crystal, system, functional, remark, result
In-Zn-O in the amorphous phase (In:Zn at. ratio 2:1), "Zn atom (bonded to 4 O at 1.91 to 2.07 Å), pristine structure from quench run 4", r2SCAN with semicore states, such values missed their lab check; a learned potential made the glass, electric quadrupole interaction constant C_Q(⁶⁷Zn) -24.3 MHz
In-Zn-O in the amorphous phase (In:Zn at. ratio 1:2), "Zn atom (bonded to 4 O; 2.76 Å from the defect) at an O vacancy holding one H (charge +1; as H on metal; the missing O was bonded to 1 In and 3 Zn; nearest metals Zn at 1.7 Å, Zn at 2.0 Å, Zn at 2.3 Å, In at 2.8 Å and In at 3.1 Å)", LAK on r2SCAN geometries, "such values missed their lab check; a learned potential made the glass; includes a lasting rearrangement of the glass; the sign means little, as η is near 1", electric quadrupole interaction constant C_Q(⁶⁷Zn) -13.0 MHz
"amorphous mixed oxide of indium, gallium and zinc in the atomic proportions 2:1:3", "Zn atom (bonded to 5 O; 3.81 Å from the defect) at an O vacancy holding one H (charge +1; as H on metal; the missing O was bonded to 1 In, 1 Ga and 1 Zn; nearest metals Zn at 1.9 Å, In at 2.2 Å, In at 3.0 Å, Zn at 3.1 Å and Zn at 3.1 Å)", HSE06 on r2SCAN geometries, such values missed their lab check; a learned potential made the glass; includes a lasting rearrangement of the glass, electric quadrupole interaction constant C_Q(⁶⁷Zn) -11.6 MHz
amorphous Ga-Zn oxide (Ga:Zn = 1:5), "Zn atom (bonded to 4 O; to 5 O without the defect; 2.29 Å from the defect) at an O vacancy holding one H (charge +1; as H on metal; the missing O was bonded to 5 Zn; nearest metals Zn at 1.9 Å, Zn at 2.3 Å, Zn at 2.3 Å, Zn at 2.4 Å and Zn at 2.7 Å)", DFT-r2SCAN, such values missed their lab check; a learned potential made the glass, electric quadrupole interaction constant C_Q(⁶⁷Zn) -21.2 MHz; electric field gradient asymmetry parameter 0.56
In-Zn-O in the amorphous phase (In:Zn at. ratio 1:5), "Zn atom (bonded to 4 O; 2.05 Å from the defect) at an O vacancy with one H 4.0 Å away (charge -1; as H on metal; the missing O was bonded to 4 Zn; the metals nearest to the vacant site are In at 1.9 Å, Zn at 2.0 Å, Zn at 2.0 Å, Zn at 2.0 Å and In at 3.2 Å)", DFT-r2SCAN, "such values missed their lab check; a learned potential made the glass; it may ionize in a larger cell; metals trap two of the electrons, and in HSE06 such forms are almost never as stable as charge +1", electric quadrupole interaction constant C_Q(⁶⁷Zn) 17.0 MHz; electric field gradient asymmetry parameter 0.04
"amorphous mixed oxide of indium, gallium and zinc in the atomic proportions 4:1:1", "Zn atom (bonded to 5 O; to 4 O without the defect; 3.95 Å from the defect) at an O vacancy holding one H (charge +1; as H on metal; the missing O was bonded to 2 In, 1 Ga and 1 Zn; nearest metals Ga at 1.9 Å, In at 2.3 Å, Zn at 2.5 Å, In at 2.7 Å and In at 3.9 Å)", DFT-r2SCAN, such values missed their lab check; a learned potential made the glass, electric quadrupole interaction constant C_Q(⁶⁷Zn) 15.5 MHz; electric field gradient asymmetry parameter 0.48
Ga-Zn-O in the amorphous phase (Ga:Zn at. ratio 1:2), "Zn atom (bonded to 4 O at 1.99 to 2.13 Å), pristine structure from quench run 5", r2SCAN with semicore states, such values missed their lab check; a learned potential made the glass, electric quadrupole interaction constant C_Q(⁶⁷Zn) 27.5 MHz
"amorphous mixed oxide of indium, gallium and zinc in the atomic proportions 1:1:4", "Zn atom (bonded to 5 O at 1.91 to 2.19 Å), pristine structure from quench run 6", LAK on r2SCAN geometries, "such values missed their lab check; a learned potential made the glass; the sign means little, as η is near 1", electric quadrupole interaction constant C_Q(⁶⁷Zn) 22.6 MHz